First-principles data

Within harmonic transition-state theory on optB88-vdW//rev-vdW-DF2, H2O2* dissociation to 2 OH* on Mo(110) pre-covered with 8.9 Cl atoms/nm² (1.12 nm² of surface per periodic cell) (remark: the same calculation in rev-vdW-DF2 missed its lab check on clean surfaces' barriers; the layer rearranges into a higher form than its reference, and a lower one may exist; the barrier may be too high, as the path starts above the reactants' lowest state; the saddle is mainly another motion than the bond's breaking) is found to have a log10 of the backward rate constant in s⁻¹ (300 °C, per site at unit coverages) of -34.1.

Within harmonic transition-state theory on rev-vdW-DF2, the reaction Rh(MeCp)* → Rh(cyclo[C(CH2)CHCHCHCH])* + H* on Rh(100) (remark: this method missed its lab check on barriers; an adsorbate's ring lies on the surface, and has nearly left its metal; the barrier may be too low, as DFT didn't follow the whole path) is found to have a log10 of the backward rate constant in s⁻¹ (300 °C, per site at unit coverages) of 5.0.

Within harmonic transition-state theory on rev-vdW-DF2, the reaction SiH3CH3* → CH3* + SiH3* on Ni/Si-terminated NiSi(010) (axes b < a < c) (remark: this method missed its lab check on barriers; a pose with a barely broken bond is lower) is found to have a log10 of the backward rate constant in s⁻¹ (300 °C, per site at unit coverages) of 0.5.

the reaction Co(iPr-amd)2* → Co(iPr-amd)* + iPr-amd* on Si-terminated CoSi2(111) (iPr-amd: N,N'-diisopropylacetamidinate) was studied in harmonic transition-state theory on RPBE//rev-vdW-DF2 (remark: may be bound too weakly, as this method favours another spin), where its log10 of the backward rate constant in s⁻¹ (300 °C, per site at unit coverages) equals -15.7 and its log10 of the reaction probability per collision from the gas (300 °C) equals -20.3.